DFT results

## gas-phase ion-pair formation e⁻ + InCl2(OtBu) → InCl2⁻ + OtBu⁺ (rearranged) + e⁻
r2SCAN-D4//ωB97X-D3(BJ) results
remark: not checked against measurements
thermochemical onset at 0 K: 5.56 eV

## gas-phase dissociative electron attachment e⁻ + Ta(OEt)3 → Ta(OEt)2⁻ + OEt
r2SCAN-D4//ωB97X-D3(BJ) results
remark: not checked against measurements; a ground state's spin is unsure; a structure keeps a stray imaginary mode
thermochemical onset at 0 K: 4.42 eV